HfSc$_{2}$Mg (space group #166) by PBEsol (remark: doubtful: it relaxed to a cell whose proportions differ from the given one's by over 8%) → density of states within about 0.4 eV of the Fermi energy 1.207 states/eV per atom
Sr2Au4ZnGe3 (space group P-4m2), neutral C interstitial, 30-atom cell by HSE06 → density of states within about 0.4 eV of the Fermi energy 0.325 states/eV per atom
Ga$_{4}$PtRu$_{3}$ (space group #166) by GAM (remark: doubtful: it includes the strain energy of another functional's geometry) → ΔE$_{f}$ -0.71 eV per atom
MgYAuAg, (110) film, about 7 Å thick, with Hg for the outermost Ag by WC → density of states within about 0.2 eV of the Fermi energy 0.762 states/eV per atom
Ti$_{2}$Si$_{3}$C$_{5}$ (space group #8) by r2SCAN (remark: doubtful) → directionally averaged hole effective mass (harmonic mean) 1.899 m_0
SrPd4Bi2 (space group P42/mnm), (001) surface, 10.9 Å film by PBEsol → surface energy 1.06 J m⁻²
ScSeCl (space group #59), nanosheet, 1-layer slab by rVV10 → energy of cleavage 0.28 J m⁻²
WNb$_{3}$SeTe$_{7}$ (space group #8), neutral missing Te atom (site 3 of 7), calculated in a cell of 36 atoms by LDA → density of states within about 0.4 eV of the Fermi energy 0.773 states/eV per atom
Ga$_{12}$FeMn (space group #38), neutral missing Ga atom (next to 2 Fe and 9 Ga), 28-atom host supercell, chemical potentials taken from the elemental phases by OFR2 (remark: doubtful: it includes the strain energy of another functional's geometry) → energy of formation 0.21 eV
Nb$_{3}$Si$_{2}$ (space group #127) by MS-B86bl → ΔE$_{f}$ -0.64 eV per atom
lithium ozonide (LiO$_{3}$) (space group #44) by PBEsol → calculated energy gap 0.00 eV
Y$_{2}$PTe (space group #166), neutral missing P atom, calculated in a cell of 28 atoms by r²SCAN+SOC → density of states within about 0.4 eV of the Fermi energy 0.380 states/eV per atom